First-principles data

hexagonal HfMoN2 (No. 187) was studied in DFT (r2SCAN), where its average DOS within approximately ±0.2 eV of the Fermi level equals 0.575 states/eV per atom and its average Fermi velocity equals 2.826 10⁵ m/s.
Within DFT (r2SCAN), monoclinic ordered Al0.5In0.5P0.5As0.25Sb0.25 (No. 6) is found to have an enthalpy of formation of -0.40 eV/atom.